Within PET-MAD-S 1.6 (machine-learned potential), Hf$_2$S$_2$TeSe (Imm2) is found to have a shear modulus (Hill average) of 25.63 GPa, a Young's modulus (Hill average) of 63.88 GPa, a Poisson's ratio (Hill average) of 0.246, a longitudinal speed of sound in a polycrystal of 3.381 km/s, a transverse speed of sound in a polycrystal of 1.962 km/s and an elastic Debye temperature of 218.6 K.

BaMgZnGa2 (C2) was studied in MACE-MPA-0 (machine-learned potential), where its shear modulus (Hill average) equals 22.45 GPa, its Young's modulus (Hill average) equals 55.93 GPa, its highest zone-centre vibration of the computed cell equals 226.8 cm⁻¹, its energy relative to the I-4m2 order equals -4.401 meV/atom, its Poisson's ratio (Hill average) equals 0.245 and its longitudinal speed of sound in a polycrystal equals 3.661 km/s.

Within r2SCAN, LiCd2GaTe4 (I-42m) (on the lattice of LiCd2InTe4) is found to have a shear modulus (Hill average) of 14.58 GPa, a Young's modulus (Hill average) of 37.27 GPa, an elastic constant C11 of 39.66 GPa, an elastic constant C12 of 20.40 GPa and an elastic constant C13 of 22.36 GPa.

Sn$_3$Ag$_2$Sr (P6/mmm) (cell parameters taken from SrAg$_2$Al$_3$) was studied in PET-OMat-S (machine-learned potential), where its shear modulus (Hill average) equals 40.22 GPa, its Young's modulus (Hill average) equals 110.6 GPa, its elastic constant C11 equals 196.6 GPa, its elastic constant C12 equals 107.8 GPa, its elastic constant C13 equals 120.1 GPa and its elastic constant C33 equals 254.4 GPa.

Ir$_2$Ag$_3$Ti$_3$ (R$\bar{3}$m) was studied in SevenNet-l3i5 (machine-learned potential), where its shear modulus (Hill average) equals 36.60 GPa, its Young's modulus (Hill average) equals 102.7 GPa, its elastic constant C11 equals 248.2 GPa, its elastic constant C12 equals 161.9 GPa, its elastic constant C13 equals 132.4 GPa and its elastic constant C33 equals 242.9 GPa.

In3Ag2Co2Sb3 (P3m1) (on the lattice of In3Cu2Co2Sb3) was studied in PET-OMat-S (machine-learned potential), where its shear modulus (Hill average) equals 28.23 GPa, its Young's modulus (Hill average) equals 77.87 GPa, its elastic constant C11 equals 136.5 GPa, its elastic constant C12 equals 97.92 GPa, its elastic constant C13 equals 89.20 GPa and its elastic constant C33 equals 140.1 GPa.

Within PBEsol, Zn$_2$SrRb$_2$S$_4$ (C2/m) is found to have a shear modulus (Hill average) of 16.81 GPa, a Young's modulus (Hill average) of 41.86 GPa, a Poisson's ratio (Hill average) of 0.245, a longitudinal speed of sound in a polycrystal of 3.663 km/s and a transverse speed of sound in a polycrystal of 2.128 km/s.

Within MACE-MPA-0 (machine-learned potential), Nb$_4$Cr (C2/m) is found to have a shear modulus (Hill average) of 35.09 GPa, a Young's modulus (Hill average) of 99.07 GPa, a Poisson's ratio (Hill average) of 0.411, a longitudinal speed of sound in a polycrystal of 5.293 km/s, a transverse speed of sound in a polycrystal of 2.052 km/s and an elastic Debye temperature of 270.0 K.

GaAg$_8$ (I4/mmm) was studied in GFN1-xTB (tight binding), where its shear modulus (Hill average) equals 16.85 GPa, its Young's modulus (Hill average) equals 47.81 GPa, its elastic constant C11 equals 118.0 GPa, its elastic constant C12 equals 80.48 GPa, its elastic constant C13 equals 92.84 GPa and its elastic constant C33 equals 112.9 GPa.

Ga$_2$ZnW (I$\bar{4}$m2) was studied in BEEF-vdW (remark: doubtful: differences from other cells or methods may come from unequal k-meshes, smearings or other settings), where its shear modulus (Hill average) equals 89.07 GPa, its Young's modulus (Hill average) equals 220.9 GPa, its elastic constant C11 equals 249.5 GPa, its elastic constant C12 equals 131.3 GPa, its elastic constant C13 equals 63.83 GPa and its elastic constant C33 equals 263.1 GPa.

Within PET-OMAD-S (machine-learned potential), Zn3HgSSe3 (Pm) is found to have a shear modulus (Hill average) of 23.93 GPa, a Young's modulus (Hill average) of 63.48 GPa, a Poisson's ratio (Hill average) of 0.327, a longitudinal speed of sound in a polycrystal of 3.931 km/s, a transverse speed of sound in a polycrystal of 1.995 km/s and an elastic Debye temperature of 234.2 K.

Within PET-MAD-S 1.6 (machine-learned potential), TiNa$_2$F$_6$ (P$\bar{3}$1m) is found to have a shear modulus (Hill average) of 25.84 GPa, a Young's modulus (Hill average) of 66.18 GPa, an elastic constant C11 of 73.88 GPa, an elastic constant C12 of 30.18 GPa, an elastic constant C13 of 40.36 GPa and an elastic constant C33 of 87.87 GPa.

Pd$_4$MnZr$_3$ (P4/mmm) was studied in MACE-MPA-0 (machine-learned potential), where its shear modulus (Hill average) equals 39.07 GPa, its Young's modulus (Hill average) equals 104.0 GPa, its elastic constant C11 equals 120.2 GPa, its elastic constant C12 equals 86.97 GPa, its elastic constant C13 equals 82.12 GPa and its elastic constant C33 equals 198.9 GPa.

LiRhCo2C (P4/mmm) was studied in SevenNet-0 (machine-learned potential), where its shear modulus (Hill average) equals 47.69 GPa, its Young's modulus (Hill average) equals 129.4 GPa, its elastic constant C11 equals 256.5 GPa, its elastic constant C12 equals 87.66 GPa, its elastic constant C13 equals 79.47 GPa and its elastic constant C33 equals 364.4 GPa.

BiMnCa$_2$O$_6$ (C2/m) was studied in MACE-MPA-0 (machine-learned potential), where its shear modulus (Hill average) equals 53.53 GPa, its Young's modulus (Hill average) equals 138.6 GPa, its Poisson's ratio (Hill average) equals 0.294, its longitudinal speed of sound in a polycrystal equals 5.738 km/s, its transverse speed of sound in a polycrystal equals 3.097 km/s and its elastic Debye temperature equals 436.6 K.

Within PET-OMat-S (machine-learned potential), Mn2FeNi2CoAl2 (P-4m2) (on the lattice of Mn2FeIr2CoAl2) is found to have a shear modulus (Hill average) of 70.07 GPa, a Young's modulus (Hill average) of 173.7 GPa, an elastic constant C11 of 226.3 GPa, an elastic constant C12 of 22.64 GPa, an elastic constant C13 of 84.59 GPa and an elastic constant C33 of 164.7 GPa.

Within PET-OMat-S (machine-learned potential), Cu$_2$Hg$_3$Ca$_2$ (C2/m) is found to have a shear modulus (Hill average) of 18.73 GPa, a Young's modulus (Hill average) of 49.87 GPa, a Poisson's ratio (Hill average) of 0.331, a longitudinal speed of sound in a polycrystal of 2.925 km/s, a transverse speed of sound in a polycrystal of 1.469 km/s and an elastic Debye temperature of 174.7 K.

Within PBEsol, PbRhTiLi (F$\bar{4}$3m) is found to have a shear modulus (Hill average) of 47.57 GPa, a Young's modulus (Hill average) of 127.1 GPa, an elastic constant C11 of 169.6 GPa, an elastic constant C12 of 108.5 GPa and an elastic constant C44 of 64.03 GPa.

Pt$_7$Ta (I4/mmm) was studied in GFN1-xTB (tight binding), where its shear modulus (Hill average) equals 27.77 GPa, its Young's modulus (Hill average) equals 79.65 GPa, its elastic constant C11 equals 238.6 GPa, its elastic constant C12 equals 187.4 GPa, its elastic constant C13 equals 179.3 GPa and its elastic constant C33 equals 237.6 GPa.

Cd5SeTe4 (I-4) was studied in MACE-MPA-0 (machine-learned potential), where its shear modulus (Hill average) equals 12.49 GPa, its Young's modulus (Hill average) equals 33.43 GPa, its elastic constant C11 equals 47.77 GPa, its elastic constant C12 equals 25.57 GPa, its elastic constant C13 equals 29.79 GPa and its elastic constant C33 equals 43.45 GPa.

Within MACE-MPA-0 (machine-learned potential), La2AsTe (P63/mmc) is found to have a shear modulus (Hill average) of 30.31 GPa, a Young's modulus (Hill average) of 76.76 GPa, an elastic constant C11 of 85.51 GPa, an elastic constant C12 of 34.67 GPa, an elastic constant C13 of 40.76 GPa and an elastic constant C33 of 90.13 GPa.

Within HSE06, Al$_2$InVCa$_2$S$_8$ (P$\bar{4}$2m) is found to have a shear modulus (Hill average) of 18.76 GPa, a Young's modulus (Hill average) of 48.53 GPa, an elastic constant C11 of 56.66 GPa, an elastic constant C12 of 27.32 GPa, an elastic constant C13 of 17.79 GPa and an elastic constant C33 of 127.6 GPa.

Within SevenNet-l3i5 (machine-learned potential), Mn4GaSn (Cmmm) (remark: doubtful: it relaxed to a cell whose proportions differ from the given one's by over 8%) is found to have a shear modulus (Hill average) of 50.44 GPa, a Young's modulus (Hill average) of 130.7 GPa, a Poisson's ratio (Hill average) of 0.295, a longitudinal speed of sound in a polycrystal of 4.603 km/s, a transverse speed of sound in a polycrystal of 2.482 km/s and an elastic Debye temperature of 343.9 K.

Within PET-MAD-S 1.6 (machine-learned potential), ZnZr$_2$C (P6$_3$/mmc) is found to have a shear modulus (Hill average) of 63.77 GPa, a Young's modulus (Hill average) of 160.9 GPa, an elastic constant C11 of 242.5 GPa, an elastic constant C12 of 66.03 GPa, an elastic constant C13 of 52.26 GPa and an elastic constant C33 of 193.0 GPa.

HfTi2Pd4Sb4 (Ama2) was studied in PET-OMat-S (machine-learned potential), where its shear modulus (Hill average) equals 36.23 GPa, its Young's modulus (Hill average) equals 97.13 GPa, its Poisson's ratio (Hill average) equals 0.340, its longitudinal speed of sound in a polycrystal equals 4.296 km/s, its transverse speed of sound in a polycrystal equals 2.114 km/s and its elastic Debye temperature equals 251.8 K.

V$_2$SrO$_5$ (Pmmn) was studied in r2SCAN, where its shear modulus (Hill average) equals 45.76 GPa, its Young's modulus (Hill average) equals 113.1 GPa, its largest spin moment on one atom equals 0.766 μB, its Poisson's ratio (Hill average) equals 0.235, its longitudinal speed of sound in a polycrystal equals 5.604 km/s and its transverse speed of sound in a polycrystal equals 3.297 km/s.

Within MACE-MPA-0 (machine-learned potential), Zn$_3$NaTlO$_4$ (Cm) is found to have a shear modulus (Hill average) of 26.75 GPa, a Young's modulus (Hill average) of 71.00 GPa, a Poisson's ratio (Hill average) of 0.327, a longitudinal speed of sound in a polycrystal of 4.119 km/s, a transverse speed of sound in a polycrystal of 2.087 km/s and an elastic Debye temperature of 284.7 K.

Au$_2$PtLu$_3$ (P4/mmm) was studied in MACE-MPA-0 (machine-learned potential), where its shear modulus (Hill average) equals 41.96 GPa, its Young's modulus (Hill average) equals 110.2 GPa, its elastic constant C11 equals 162.3 GPa, its elastic constant C12 equals 68.94 GPa, its elastic constant C13 equals 71.42 GPa and its elastic constant C33 equals 140.0 GPa.

Within PET-OMat-S (machine-learned potential), Sr2MgSn3 (Cm) is found to have a shear modulus (Hill average) of 15.59 GPa, a Young's modulus (Hill average) of 40.55 GPa, a Poisson's ratio (Hill average) of 0.300, a longitudinal speed of sound in a polycrystal of 3.305 km/s, a transverse speed of sound in a polycrystal of 1.766 km/s and an elastic Debye temperature of 187.5 K.

VCrB2 (P-1) was studied in SevenNet-0 (machine-learned potential), where its shear modulus (Hill average) equals 100.5 GPa, its Young's modulus (Hill average) equals 270.0 GPa, its highest zone-centre vibration of the computed cell equals 736.0 cm⁻¹, its energy relative to the C2/m order equals 1.884 meV/atom, its Poisson's ratio (Hill average) equals 0.343 and its longitudinal speed of sound in a polycrystal equals 8.442 km/s.

Cs4Cu2PSb (Amm2) was studied in r2SCAN, where its shear modulus (Hill average) equals 6.17 GPa, its Young's modulus (Hill average) equals 16.59 GPa, its Poisson's ratio (Hill average) equals 0.344, its longitudinal speed of sound in a polycrystal equals 2.374 km/s and its transverse speed of sound in a polycrystal equals 1.159 km/s.

CdGaBiTe (R3m) was studied in PET-OMAD-S (machine-learned potential), where its shear modulus (Hill average) equals 16.36 GPa, its Young's modulus (Hill average) equals 43.21 GPa, its elastic constant C11 equals 64.61 GPa, its elastic constant C12 equals 28.45 GPa, its elastic constant C13 equals 25.72 GPa and its elastic constant C33 equals 73.25 GPa.